{"compound": "Cu Σ7(123) grain boundary", "method": "r2SCAN (CP2K, on a learned potential's structure)", "specific resistance [fΩ m²]": 0.157}